Computed values

With optB88-vdW//rev-vdW-DF2, we obtain for Ir(C2H4)2(acac) adsorbed on Ir(111) precovered with 2.5 acac per nm² (1.61 nm² cell, acac: acetylacetonate) (remark: the same calculation in rev-vdW-DF2 missed its lab check on clean surfaces; it may split as it lands; it binds differently on the clean surface) a ΔΔE_ads vs. clean surface (positive = weaker binding) of 1.31 eV. With DFT-HSE06, we obtain for an Au atom occupying a Ga lattice site (AuGa) in β-gallium(III) oxide [C2/m, no. 12] (6-coordinate Ga site, mean Ga–O bond length 2.00 Å, spin-only moments 0 μB (charge +2) and 1 μB (charge +1)) a trap level Et − Ev (2+/+) of 1.39 eV and a trap depth Ec − Et (2+/+) of 2.82 eV. Calculations on an added O atom (bonded to 2 Hf at 2.10 to 2.29 Å and 3 Mo at 2.19 to 2.27 Å; 1.5 Å outside the electrode's outer plane) at interstitial O (1.5 Å outside the electrode's outer plane) in a stack of Mo(110)/monoclinic HfO2(010)/Mo(110) stack with PBEsol ΔSCF on r²SCAN geometries (remark: atoms' shifts narrowly missed their lab check; one small model of the interface; the shift's zero is unsure by a few tenths of an eV) yield an O 1s core-level shift relative to the mean binding energy 3 to 5.5 Å from the metal in defect-free monoclinic HfO2(010) of 0.37 eV, an initial-state term of ΔEB(O 1s) relative to the mean EB at 3–5.5 Å from the metal in defect-free monoclinic HfO2(010) of 0.99 eV and a total minus initial-state O 1s binding-energy shift, both referenced to the average 3–5.5 Å from the metal in monoclinic HfO2(010) without the defect of -0.62 eV. Calculations on an O atom (bonded to 2 In and 1 Ga; 2.37 Å from the defect) at interstitial H (charge -1; as H on metal; nearest metals Ga at 1.7 Å, In at 2.0 Å, Ga at 2.6 Å, In at 3.6 Å and Ga at 3.7 Å) in amorphous In-Ga oxide (In:Ga = 3:1) with DFT-r2SCAN (remark: not checked against measurements; a learned potential made the glass; usually not the lowest form at this charge; without the cell's charged background, about 0.2 eV higher per unit of positive charge; with the core hole its sign may differ) yield an initial-state ΔBE(O 1s) vs. the O mean in the defect-free film of -0.13 eV and an O 1s binding energy shift without final-state effects, relative to the same atom in the absence of the defect of -0.18 eV. With DFT-r2SCAN, we obtain for Hf at the coincidence-type interphase boundary between (111)-oriented Cu and (0001)-oriented, Ta-terminated trigonal Ta2N (1 solute per 0.72 nm², 13:9 surface unit cell match, twist angle 13.9°, Ta2N strain -1.2% and -1.2%) (remark: not checked against measurements; an idealized interface, with no sites tried inside the Ta2N) a minimum segregation energy over all sites, relative to a substitutional site in bulk Cu (negative if bound) of -0.30 eV. Calculations on SiGe (F-43m) at 6.25% Mg occupancy of the Si site (1.5×10²¹ Mg atoms per cm³) (neutral dopants arranged periodically in an ordered alloy, fixed undoped r2SCAN cell, without spin-orbit interaction) with HSE06 on r²SCAN geometries (remark: not checked against measurements; its carriers are neither clearly free nor bound; the valence band edge is ill-defined) yield a change in energy with doping of the lowest level split from the top of the valence band, for minority spin of -0.645 eV, a minority-spin spectral weight of the lowest level of the split valence band edge of 33 %, a shift due to doping of the second-lowest minority-spin level arising from the splitting of the valence band maximum (VBM) of 0.710 eV and a spectral weight of the next-to-lowest minority-spin level formed by the splitting of the top of the valence band of 63 %. With DFT (LDA), we obtain for P21/c ZrO2 with 12.5% Ce on the cation sublattice in a layered arrangement that sequentially fills neighboring cation planes normal to the polar-phase a axis (Zr28Ce4O64 cell at its equilibrium lattice parameters) a mean strain-clamped static permittivity, electronic plus ionic of 21.1, a minimum principal static dielectric constant (clamped, constant strain) of 17.5, an intermediate principal clamped static permittivity ε^S of 21.8 and a largest eigenvalue of the static dielectric tensor at fixed strain of 23.9. Calculations on an ordered monolayer of the phosphonic acid C18H39O3P (R-PO(OH)2 → RPO3H* + ½ H2, R = octadecyl) on pristine (100) face of ZrN with rev-vdW-DF2 (remark: this kind of calculation missed its lab check) yield a grafting density giving the lowest per-molecule energy (of 3.18, 3.82 and 4.77) of 3.82 molecules/nm². With r²SCAN+rVV10, we obtain for the reaction Ta-N + H2 → Ta-H + H-N of one molecule with one Ta-N bond in a-Ta3N5 (single representative site, r(Ta–N) = 2.01 Å, 6 N on the attacked Ta, 4 Ta on the leaving N, angles to the bond 87°/94°/152°) (remark: a learned potential made the glass; the attacked bond doesn't fully break) a ΔE_ZPE at the TS (vs. free gas + empty glass) of 0.12 eV. With HSE06 on r²SCAN+rVV10 geometries, we obtain for an AP-stacked bilayer of GaSe-structured GaTe with the AbbA CbbC stacking sequence (sites labeled bottom to top, uppercase for anions and lowercase for cations) (remark: not checked against measurements) a theoretical band gap Eg of 1.68 eV. Calculations on a N–Cu defect pair (NAs–CuGa) in cubic gallium arsenide (charge -2, C3v symmetry, local vibrational mode: the 2nd highest of 2) with DFT-r2SCAN yield a kinetic energy distribution (KED) fraction for the N atom in the defect of 0.93 and an angle between ⟨111⟩ and the displacement of the defect N atom of 0 deg. With PBEsol with a finer k-mesh on r²SCAN+rVV10 geometries, we obtain for a zero-bias junction of FE ZrO2(001) (Pca2_1) with Ti-terminated TiN(111) on both sides (8 cation planes thick, rock-salt TiN strained to fit the film, abrupt single-domain model, polarization counted from cubic fluorite, with 1/2 N added for each outermost cation at its top interface, polarized toward the top interface) (remark: not checked against measurements; includes any change in the interface's reconstruction) an energy change on adding nitrogen to the stoichiometric interface from N2 at 0 K, no correction applied of -3.84 eV per N added.